Q: What does r²SCAN give for Zr solute in Al at 800 K?
A: The solute-induced volume change ΔV per solute atom is 9.44 Å^3.

Q: What does r²SCAN give for W solute in Al at 600 K?
A: The solute-induced volume change ΔV per solute atom is -2.80 Å^3.

Task: estimate the r²SCAN result for Y solute in Al at 400 K.
Answer: solute-induced volume change ΔV per solute atom 18.1 Å^3

Q: What does r²SCAN give for Sc in Al at 600 K?
A: The solute-induced volume change ΔV per solute atom is 8.39 Å^3.